Computed values

SnGe2N4 (R3m, #160) ([1-100]–[11-20] shear strain: +1.2%) was studied in PBEsol, where its mean electron effective mass equals 0.15 m_e.
Within LDA, InGa3P3Sb (Pmm2, #25) (remark: without LO-TO splitting) is found to have a highest zone-center phonon frequency of 353 cm-1.
Within PET-OMAD-S (machine-learned potential), AlRh4Zr2As (R-3m, #166) (remark: without LO-TO splitting) is found to have a highest zone-center phonon frequency of 331 cm-1.
Within PBEsol, Ba3B2N4 (P212121) is found to have a formation energy of -1.09 eV/atom.